According to DFT (PBEsol), ZrS2 in Pca21 has a hole mass (harmonic mean over directions) of 0.362 m_e.

According to DFT (PBE), hexagonal cesium magnesium triiodide (CsMgI₃) in No. 194 (cell parameters taken from CsMnI₃) has a hole mass (harmonic mean over directions) of 1.021 m_e.

At the DFT-LDA level, CdZnSn2O6 in R3 (+1.5% biaxial strain in the (10-10) plane) (remark: doubtful) shows a hole mass (harmonic mean over directions) of 2.465 m_e and an energy relative to the unstrained cell of 3.358 meV/atom.

At the LAK level, monoclinic In₅AlAs₆ in No. 8 shows a hole mass (harmonic mean over directions) of 0.138 m_e.

According to DFT (PBEsol), SiGe in Cm (+3% shear strain between [010] and [001]) has a hole mass (harmonic mean over directions) of 0.128 m_e.

According to DFT (PBEsol), orthorhombic Cd₃Mg₄O₇ in No. 44 has a hole mass (harmonic mean over directions) of 1.439 m_e.

At the DFT-LDA level, monoclinic YInN₂ in No. 12 (remark: doubtful) shows a hole mass (harmonic mean over directions) of 0.494 m_e.

At the LDA+U level, trigonal titanium(IV) oxide (TiO₂) in No. 154 (remark: doubtful) shows a hole mass (harmonic mean over directions) of 1.688 m_e. Experimentally, TiO2 (anatase, I41/amd) has a hole mass of 0.8 m_e.

According to DFT-LDA, NaInF4 in R-3m (remark: doubtful) has a hole mass (harmonic mean over directions) of 3.799 m_e.

At the PW91 level, rhombohedral calcium carbodiimide (CaCN₂) in No. 166 (applied [0001]–[1-100] shear of +4.5%) shows a hole mass (harmonic mean over directions) of 0.906 m_e.

At the DFT (PBEsol) level, Ba2SrP2O8 in R-3m shows a hole mass (harmonic mean over directions) of 2.119 m_e.

At the AM05 level, tetragonal tin(IV) oxide (SnO₂) in No. 137 shows a hole mass (harmonic mean over directions) of 1.071 m_e.

According to DFT (PBE), tetragonal Hf₂TiSiO₈ in No. 119 (applied [110]–[001] shear of +3.6%) has a hole mass (harmonic mean over directions) of 4.146 m_e.

According to DFT (PBE), Sc2Ti2O7 in C2/m (+1.5% biaxial strain in the (010) plane, other dimensions held) (remark: doubtful) has a hole mass (harmonic mean over directions) of 1.602 m_e.

According to DFT (PBE), monoclinic lanthanum orthotantalate (LaTaO₄) in No. 13 has a hole mass (harmonic mean over directions) of 1.918 m_e.

According to DFT-LDA, orthorhombic MgGeO₂ in No. 36 (+0.75% axial strain in the [010] direction) has a hole mass (harmonic mean over directions) of 0.975 m_e.

At the DFT (PBEsol) level, tetragonal TeMoO₆ in No. 127 (P = 15 GPa) (remark: doubtful) shows a hole mass (harmonic mean over directions) of 1.842 m_e.

At the PBE+D3(BJ) level, W2Mo2S3Se5 in Pm (+2.4% biaxial strain in the (001) plane) shows a hole mass (harmonic mean over directions) of 0.740 m_e, an energy relative to the unstrained cell of 15.87 meV/atom and a mean in-plane stress, positive in tension of 5.483 GPa.

According to DFT (PBE), monoclinic YSc₂In₃N₆ in No. 12 (biaxial ε∥ = +0.5%, (010) plane) (remark: doubtful) has a hole mass (harmonic mean over directions) of 0.692 m_e.

At the r2SCAN meta-GGA level, rocksalt strontium monosulfide shows a hole mass (harmonic mean over directions) of 0.562 m_e and a melting point of 2604 K. Experiment gives SrS (Fm-3m) a melting point of 2226 °C (cubic).

At the GLLB-SC level, ilmenite-type magnesium metastannate in No. 148 (biaxial ε∥ = -1.5%, (0001) plane) (remark: doubtful) shows a hole mass (harmonic mean over directions) of 2.045 m_e.

According to PBE+D3(BJ), Al5P3As2 in R3m (+3% biaxial strain in the (0001) plane) has a hole mass (harmonic mean over directions) of 0.297 m_e.

At the DFT (PBE) level, LiAgSbNbO6 in R3 (remark: doubtful) shows a hole mass (harmonic mean over directions) of 2.285 m_e.

According to r2SCAN meta-GGA, a sheet of germanium monophosphide (GeP) (+1% equibiaxial in-plane strain) has a hole mass (harmonic mean over directions) of 2.338 m_e, an energy relative to the unstrained cell of 1.858 meV/atom and a mean in-plane stress, positive in tension of 1.043 N/m.

According to GFN1-xTB (tight binding), monoclinic ordered Ge₀.₅Si₂.₅N₄ in No. 6 (-1% axial strain in the [010] direction) has a hole mass (harmonic mean over directions) of 1.863 m_e, an energy relative to the unstrained cell of 1.129 meV/atom and a uniaxial stress, positive in tension of -3.162 GPa.

According to r2SCAN meta-GGA, tetragonal TiSi₃O₈ in No. 115 (-1% axial strain in the [001] direction) has a hole mass (harmonic mean over directions) of 1.553 m_e, an energy relative to the unstrained cell of 0.408 meV/atom and a uniaxial stress, positive in tension of -0.695 GPa.

At the DFT (PBE) level, rhombohedral InGaO₃ in No. 148 (biaxial ε∥ = +2.4%, (0001) plane) shows a hole mass (harmonic mean over directions) of 2.290 m_e.

According to GFN1-xTB (tight binding), a sheet of ordered W₀.₅Mo₀.₅Se₂ (+1% equibiaxial in-plane strain) has a hole mass (harmonic mean over directions) of 0.948 m_e, an energy relative to the unstrained cell of 2.138 meV/atom and a mean in-plane stress, positive in tension of 1.047 N/m.

At the DFT (PBEsol) level, orthorhombic HfZr₂GeO₈ in No. 38 (remark: doubtful) shows a hole mass (harmonic mean over directions) of 1.570 m_e.

According to DFT (PBE), triclinic Li₂CuW₂O₈ in No. 2 (+3% axial strain in the [100] direction) (remark: doubtful) has a hole mass (harmonic mean over directions) of 1.625 m_e.

At the r2SCAN meta-GGA level, InGaAl2O6 in Cm (+0.75% shear strain between [001] and [010]) (remark: doubtful) shows a hole mass (harmonic mean over directions) of 4.250 m_e.

According to r2SCAN meta-GGA, SbFeO2F2 in C2/c (+2% biaxial strain in the (100) plane, other dimensions held) (remark: doubtful) has a hole mass (harmonic mean over directions) of 1.439 m_e.